Simulation summary

rev-vdW-DF2 predicts that CH3CH2OH adsorbed on Mo(110) precovered with 1.1 PhMe per nm² (A = 1.75 nm²) has a q_Bader(ads) of -0.08 e, a work function change upon adsorption, ΔΦ of -0.31 eV and a maximum harmonic vibrational wavenumber of the adsorbate of 3352 cm^-1.